DFT results

| Formula | Space group | Functional | Result |
|---|---|---|---|
| Ta₄Fe₃ | P6/mmm, No. 191 | DFT (r2SCAN) | Bader partial charge averaged over Ta sites 0.45 e; Bader partial charge averaged over Fe sites -0.60 e |
| VRuIr₂ | Ama2, No. 40 | DFT (r2SCAN) | Bader partial charge averaged over V sites 1.31 e; Bader partial charge averaged over Ru sites -0.13 e; Bader partial charge averaged over Ir sites -0.59 e |